Simulation summary

Within r2SCAN on HSE06 geometries, Rh in an interstitial position (Rh_i) in corundum (Al2O3) (0 charge state, S = 1/2, symmetry close to C1) is found to have a combined contribution of all aluminum atoms to the net spin magnetisation of -0.03 electrons, a combined contribution of all oxygen atoms to the net spin magnetisation of 0.23 electrons and a combined contribution of all rhodium atoms to the net spin magnetisation of 0.80 electrons. The Li–Si complex (LiAl–SiAl) in AlN (0 charge state, S = 1/2, symmetry close to C1) was studied in DD-PBE0 on HSE06 geometries, where its combined contribution of all aluminum atoms to the net spin magnetisation equals 0.00 electrons, its combined contribution of all lithium atoms to the net spin magnetisation equals 0.02 electrons, its combined contribution of all nitrogen atoms to the net spin magnetisation equals 0.98 electrons and its combined contribution of all silicon atoms to the net spin magnetisation equals 0.00 electrons.